DFT results

We ran SevenNet-0 (machine-learned potential) on Hf$_{5}$Cr (space group Cmmm) (remark: doubtful: it relaxed to a cell whose proportions differ from the given one's by over 8%) and found that its bulk modulus is 123 GPa.

We ran MACE-MPA-0 (machine-learned potential) on Mo$_{2}$RuCo$_{5}$ (space group Amm2) and found that its bulk modulus is 229 GPa.

When Cd$_{6}$ZnS$_{2}$Se$_{5}$ (space group R3m) is calculated with Stillinger-Weber (force field), the bulk modulus is 58 GPa.

We ran MEAM (force field) on CoFe$_{6}$Ni$_{7}$ (space group P4/mmm) and found that its bulk modulus is 183 GPa.

We ran MACE-MPA-0 (machine-learned potential) on Hf3Fe2Cu (space group P4/mmm) and found that its bulk modulus is 134 GPa.

When TiSTe (space group P2/m) is calculated with r2SCAN+rVV10, the bulk modulus is 34 GPa.

We ran PET-OMat-S (machine-learned potential) on TiBi2 (space group Pnma) and found that its bulk modulus is 65 GPa.

When NiNbO$_{3}$ (space group R-3c) is calculated with PET-OMat-S (machine-learned potential), the bulk modulus is 189 GPa.